Computed values

monoclinic FeSrCs2I5F in Cm, monoclinic was studied in r2SCAN+U, where its largest atomic moment equals 3.31 μB, its magnetisation equals 0.00 T and its lead of parallel spins over the best other order equals -1 meV per magnetic atom.